DFT results

Mg3Cd2ZnO6 (Amm2) was studied in DFT-LDA, where its calculated Eg^dir equals 1.309 eV. Y3Sc2InN6 (yttrium scandium indium nitride) (No. 123) was studied in DFT-LDA (remark: doubtful: the gap is so narrow that the bands may be crossed or inverted), where its calculated E_gap equals 0.1 eV. RbBaSb (rubidium barium antimonide) (No. 129) was studied in SCAN, where its calculated E_gap equals 1.2 eV. Within DFT (PBEsol), CsNaHgO2 (cesium sodium mercury oxide) (No. 107) is found to have a ΔEf of -1.0 eV per atom. Within optB88-vdW, Sr2ZnPBi (P21/m) (remark: doubtful: the gap is so narrow that the bands may be inverted) is found to have an effective mass of electrons of 0.06 m0. Within HSE06 hybrid DFT, Mg3Cd2HgTe6 (P3m1) is found to have a wavenumber of the lowest-lying optical phonon at the Brillouin zone centre (negative if imaginary) of 18.35 1/cm. Hg3Zn2Te5 (mercury zinc telluride) (No. 160) was studied in DFT (PBEsol) (remark: doubtful), where its isotropic average of the lattice thermal conductivity tensor at 300 K equals 1.439 W/mK, its c-axis phonon thermal conductivity κph at T = 300 K equals 0.870 W/mK and its directionally averaged lattice thermal conductivity at 300 K without isotope scattering equals 1.452 W/mK. Within DFT-LDA, the Cr-In compound Cr2In (No. 139) is found to have a density of states N(E) averaged over approximately EF ± 0.2 eV of 0.883 states/eV per atom and a ⟨vF⟩ of 2.965 10⁵ m/s. Within optPBE-vdW, YAuP (P-6m2) is found to have a density of states N(E) averaged over approximately EF ± 0.2 eV of 0.546 states/eV per atom, a ⟨vF⟩ of 4.557 10⁵ m/s, an isotropically averaged Drude plasma energy of 4.095 eV, an intraband plasma energy for polarisation parallel to the basal plane of 4.013 eV, a c-axis Drude plasma frequency of 4.255 eV and a product of resistivity and electron mean free path, averaged over directions of 14.46 10⁻¹⁶ Ω m². the Nb-Al compound NbAl (No. 194) was studied in SCAN, where its calculated E_gap equals 0.0 eV. Ta2Pb2CGe3 (No. 25) was studied in MS2, where its density of states N(E) averaged over approximately EF ± 0.2 eV equals 0.457 states/eV per atom. Within DFT (PBEsol), ZnPbF6 (zinc lead fluoride) (No. 148) (+3% uniaxial strain along [1-100]) is found to have a wavenumber of the lowest-lying optical phonon at the Brillouin zone centre (negative if imaginary) of 98.02 1/cm. Within evGW@r2SCAN, SnGeO4 (No. 119) (-2.4% biaxial strain in the (001) plane) is found to have a calculated E_gap of 4.2 eV. Within HSE06 hybrid DFT, InGaAl2Sb2As2 (No. 8) is found to have a volume of 27 Å³/atom. YScIn2N4 (yttrium scandium indium nitride) (No. 119) (+1.5% biaxial strain in the (001) plane) was studied in PBEsol on HSE06 bands + spin-orbit coupling (remark: doubtful), where its Tr(μh)/3 at T = 300 K equals 42.27 cm2/V·s. Within r2SCAN meta-GGA, PbB2SnO6 (No. 148) is found to have a wavenumber of the lowest-lying optical phonon at the Brillouin zone centre (negative if imaginary) of 83.05 1/cm, an average electronic part of the relative permittivity of 3.697, a n∞ (orientational average) of 1.923 and a signed birefringence (nε − nω) of -0.087.